{"formula": "monoclinic CaLa2MoO6(010) slab", "sg": "P2_1/c", "case": "top layer O, then O and LaO", "xc": "r2SCAN+U", "site-projected magnetic moment of the outermost Mo atoms [μ_B]": 0.99}
{"formula": "Ba2RhO4", "sg": "I4/mmm", "case": "(001) surface, ending in O over Ba", "xc": "r²SCAN", "site-projected magnetic moment of the outermost Rh atoms [μ_B]": 0.56}
{"formula": "Ho2FeC4", "sg": "Ibam", "case": "(011) surface, ending in C over HoC", "xc": "r²SCAN", "remark": "4f moments left out", "site-projected magnetic moment of the outermost Fe atoms [μ_B]": 1.99}
{"formula": "Y6Co2Zn", "sg": "Immm", "case": "(100) surface, ending in Y over Y and Y2Co2Zn", "xc": "r²SCAN", "site-projected magnetic moment of the outermost Co atoms [μ_B]": 0.93}
{"formula": "Gd2US5", "sg": "Pnma", "case": "(110) surface, ending in S over 2 S", "xc": "r²SCAN", "site-projected magnetic moment of the outermost Gd atoms [μ_B]": 6.96, "site-projected magnetic moment of the outermost U atoms [μ_B]": 1.90}
{"formula": "Co2FeO4", "sg": "Imma", "case": "(011) surface, ending in half a plane of Fe over Co", "xc": "r2SCAN+U", "site-projected magnetic moment of the outermost Fe atoms [μ_B]": 3.18, "site-projected magnetic moment of the outermost Co atoms [μ_B]": 2.48}
{"formula": "orthorhombic SrV2O(PO4)2(001) slab", "sg": "Pnma", "case": "top layer O, then O and VO2P", "xc": "r2SCAN+U", "site-projected magnetic moment of the outermost V atoms [μ_B]": 1.52}
{"formula": "BaMn2P2", "sg": "I4/mmm", "case": "(101) surface, ending in half a plane of Ba over Mn", "xc": "r²SCAN", "site-projected magnetic moment of the outermost Mn atoms [μ_B]": 3.81}
{"formula": "triclinic Ba2Cu2FeF12(001) slab", "sg": "P-1", "case": "top layer a half-occupied layer of F, then a half-occupied layer of F and Cu", "xc": "r²SCAN", "site-projected magnetic moment of the outermost Cu atoms [μ_B]": 0.44, "site-projected magnetic moment of the outermost Fe atoms [μ_B]": 3.91}
{"formula": "monoclinic FeTi2O2(PO4)2(100) slab", "sg": "P2_1/c", "case": "top layer a half-occupied layer of Fe, then O", "xc": "r2SCAN+U", "site-projected magnetic moment of the outermost Fe atoms [μ_B]": 3.21}
{"formula": "monoclinic Ag2NiO2(001) slab", "sg": "C2/m", "case": "top layer Ag, then O", "xc": "r²SCAN", "site-projected magnetic moment of the outermost Ni atoms [μ_B]": 0.85}
{"formula": "rhombohedral NiCu(10-11) slab", "sg": "R-3m", "case": "top layer Cu, then Ni", "xc": "r²SCAN", "site-projected magnetic moment of the outermost Ni atoms [μ_B]": 0.77}